Formula	Case	Functional	Closest lithium–oxygen distance, charge state -3 [Å]	Magnitude of the Li displacement from its lattice site for defect charge -3 [Å]
hexagonal GeO2	lithium at the germanium position	HSE06	1.89	0.17